Simulation summary

crystal  symmetry  functional  ε_s
Al2MgSe4  I-42m  GGA-PBEsol  8.3